Computed values

At the transition-state theory on optB88-vdW//r²SCAN+rVV10 level, the reaction O-H* + Ru(EtCp)2 → O-Ru(EtCp)* + EtCpH (Ru(EtCp)2 = bis(ethylcyclopentadienyl)ruthenium) at a full inhibitor layer of (dimethylamino)trimethylsilane (bound by SiMe3(NMe2) + H* → SiC3H9* + C2H7N; 2.8 per nm²), less one molecule per cell, on non-crystalline SiO2 with 4.1 surface OH groups per square nanometer (in-plane cell area 1.45 nm², pressure of the gas 10 Pa) (remark: not checked against measurements; one patch of a glass that a learned potential made; the slab has a lower form; with estimated vibrations) shows a log10 k_des (k_des in s⁻¹) for the gaseous product at 250 °C of 7.8.